Calculated properties

GGA-PBEsol predicts that K₂SeS₂ (Cmc2₁) has an average distance from Se to the nearest atom of 2.258 Å.

HSE predicts that a neutral iodine-on-chlorine antisite (I_Cl) in Li₂ClI (R3̄m) (28-site supercell) has a calculated widest gap in the density of states around EF of 4.563 eV and a calculated occupied-unoccupied gap of 4.563 eV.

r²SCAN predicts that an indium substitutional on molybdenum (In_Mo) (site 1 of 2) in 1T'-MoTe₂ (25% In-doped) has an average DOS within approximately ±0.4 eV of the Fermi level of 0.456 states/eV per atom.

GGA-PBEsol gives a neutral H interstitial in zinc-blende CdTe (F-43m) (32-atom cell) a calculated widest gap in the density of states around EF of 0.465 eV and a calculated occupied-unoccupied gap of 0.000 eV. Experiment gives undoped CdTe (F-43m) a band gap of 1.5 eV (bulk).

GGA-PBEsol gives an indium substitutional on silicon (In_Si) (next to 4 Si) in SnCSi₆ (P4̄2m) (8.33% In-doped) a calculated occupied-unoccupied gap of 0.000 eV.

GGA-PBE predicts that Mg₃CdO₄ (magnesium cadmium oxide) (Pm3̄m) (remark: doubtful: it includes the strain energy of another functional's geometry) has a mixing enthalpy with respect to Fm3̄m MgO and Fm3̄m CdO of 117.8 meV/atom.

GGA-PBE predicts that a film with its surfaces parallel to the (001) planes of CaBr₂ (calcium bromide) (about 11 Å thick, with tin in place of the outermost calcium) has an ionisation energy of 6.21 eV.

r²SCAN gives the (11-20) surface of Cd2PI (R3m) (4.3 Å film) an ionisation energy of 5.84 eV.